- Cu2SiS3 in Cmc21: evGW@r2SCAN calculated widest gap near the Fermi level 2.021 eV, calculated gap between filled and empty levels 2.021 eV; vs observed: Cu2SiS3 (phase not stated): band gap = 2.56 eV
- ordered In$_{0.25}$Ga$_{0.75}$Se$_{0.875}$S$_{0.125}$ in P3m1, No. 156, neutral Se vacancy (V$_{\mathrm{Se}}$) (site 3 of 7), periodic cell with 48 atoms: HISS calculated widest gap near the Fermi level 1.152 eV, calculated gap between filled and empty levels 1.152 eV
- radium hafnium sulfide (RaHfS$_3$) in Pm, No. 6: HSE06 hybrid DFT calculated widest gap near the Fermi level 1.467 eV, calculated gap between filled and empty levels 1.467 eV
- sodium manganese tin selenide (Na$_2$MnSnSe$_4$) in I$\bar{4}$, No. 82, neutral Na vacancy (V$_{\mathrm{Na}}$) (site 1 of 2), periodic cell with 32 atoms: DD-r2SCANH calculated widest gap near the Fermi level 1.849 eV, calculated gap between filled and empty levels 0.472 eV, net spin moment of the cell 1 μB, largest spin moment on one atom 4.547 μB